| formula | case | method | remark | result |
|---|---|---|---|---|
| gaseous C(OH)2 | name: dihydroxocarbon | r²SCAN-D4//ωB97X-D3(BJ) | not checked against measurements; this method's vertical and adiabatic electronic energies are in an impossible order, so at least one is poor | EA_ad (anion is a loosely bound fragment complex) 1.80 eV; anion VDE (anion is a weakly bound complex of fragments) 1.28 eV |
| gaseous ZrH3 | name: zirconium trihydride | ωB97M-V//ωB97X-D3(BJ) | a ground state's spin is unsure | adiabatic electron affinity 0.72 eV |
| gaseous MoCl2(NCMe)2 | name: bis(acetonitrile)dichloromolybdenum | B2GP-PLYP-D3(BJ)//ωB97X-D3(BJ) | not checked against measurements; the ion may have a lower form | adiabatic EA with rearrangement of the anion 2.04 eV |
| gaseous Pt(CO)2(NCMe) | name: (acetonitrile)dicarbonylplatinum | r²SCAN-D4//ωB97X-D3(BJ) | not checked against measurements; the ion may have a lower form | EA_ad (anion is a loosely bound fragment complex) 1.03 eV |